{"formula": "P at the In site near the interface of pseudomorphic In0.5Ga0.5As on an InP(001) substrate", "case": "3.8 Å into the InP from interface 1, site bonded to 4 P", "xc": "HISS", "remark": "one site in one model; shallow levels aren't counted", "stable charge with the Fermi level at the VBM of In0.5Ga0.5As [e]": 2, "stable charge with the Fermi level at the CBM of In0.5Ga0.5As [e]": 0.00}
{"formula": "Ga substituting for As near the interface of Al2O3 on In0.5Ga0.5As(110)", "case": "9.1 Å from interface 2 toward the In0.5Ga0.5As bulk, bottom (110) In0.5Ga0.5As/Al2O3 boundary, bonds to 2 Ga + 2 In", "xc": "hybrid DFT (HSE06)", "remark": "one site in one model; shallow levels aren't counted", "stable charge with the Fermi level at the VBM of In0.5Ga0.5As [e]": 0.00, "stable charge with the Fermi level at the CBM of In0.5Ga0.5As [e]": -1}